Simulation summary

formula, system, theory, remark, ¹⁷O quadrupolar coupling constant C_Q [MHz]
low-density amorphous structure of InGaZnO₄ at 5.53 grams per cubic centimetre, "O atom (bonded to 3 In and 1 Zn at 2.03 to 2.21 Å), pristine, quenched model 2", r²SCAN with semicore states, such values missed their lab check; a learned potential made the glass, 2.54